Simulation summary

Within r2SCAN with HSE06 band edges, the ZnS(110)/Cr interface (remark: this method failed a lab check: a barrier's change between two contacts on one III–V crystal; this method failed a lab check: a barrier's change between two nitrides or other such compounds on Si or Ge) is found to have a Schottky barrier height for electrons of 1.30 eV and a Schottky barrier height for holes of 2.05 eV.
Fm-3m LiCl(100) on I4/mmm Ca4P2O(001) was studied in r2SCAN+rVV10 with HSE06 band edges, where its valence band offset Ev(film) − Ev(substrate) equals -3.47 eV and its conduction band offset Ec(film) − Ec(substrate) equals 2.39 eV.
Fm-3m NaCl(100) on Pnma Nd2S3(100) was studied in r2SCAN+rVV10, where its work of separation (WoS) equals 0.370 J m-2, its shortest distance across the interface equals 2.75 Å and its dipole potential step across the interface equals -0.767 eV.
Within r2SCAN+rVV10, tetragonal W2B(001) on orthorhombic SrSnO3(010) is found to have a shortest distance across the interface of 2.04 Å and a dipole potential step across the interface of 1.28 eV.
Within r2SCAN+rVV10 with HSE06 band edges, a bcc Cr(111) contact to trigonal MgO2H2(0001) (remark: this method failed a lab check: a barrier's change between two metals on one substrate) is found to have a Schottky barrier height for electrons of 1.74 eV and a Schottky barrier height for holes of 4.81 eV.
Within r2SCAN meta-GGA, ordered W0.5Mo0.5C (P-6m2) is found to have a reaction exothermicity with solid nickel of 0.00 eV per Ni atom and a weight gain in the first step of nickel uptake of 0.0 %.
R-3m Bi3Se4(0001) on P-3m1 SnS2(0001) was studied in r2SCAN+rVV10, where its shortest distance across the interface equals 3.46 Å and its dipole potential step across the interface equals -0.783 eV.
Within r2SCAN+rVV10, palmierite-type Sr3V2O8(0001) on tetragonal AlInP2(100) [zincblende (110)] is found to have a work of separation (WoS) of 0.683 J m-2, a shortest distance across the interface of 1.79 Å and a dipole potential step across the interface of -2.93 eV.
tetragonal ThOS(001) on SiC(110) [F-43m] was studied in r2SCAN+rVV10, where its work of separation (WoS) equals 0.905 J m-2, its shortest distance across the interface equals 1.82 Å and its dipole potential step across the interface equals -0.681 eV.
the GaAsSb (50% Sb)/InAlAs (50% In) heterojunction, pseudomorphic on In0.375Al0.625As(001) was studied in HSE06 with spin–orbit coupling, where its conduction band offset Ec(second layer) − Ec(first layer) equals -0.0199 eV, its valence band offset Ev(first layer) − Ev(second layer) equals 0.700 eV, its calculated band gap Eg of the first layer equals 0.788 eV and its calculated band gap Eg of the second layer equals 1.47 eV.
fcc Pt(110) on trigonal La2O3(01-11) was studied in r2SCAN+rVV10, where its shortest distance across the interface equals 2.05 Å and its dipole potential step across the interface equals 1.95 eV.
CW (R3m) was studied in r2SCAN meta-GGA, where its magnetic moment per atom equals 0.0 Bohr magnetons per atom.